| formula | space group | case | method | average volume per atom [A^3/atom] |
|---|---|---|---|---|
| Co$_2$AlSi | Fm-3m, cubic | opposite spins on successive (110) layers | r2SCAN | 10.8 |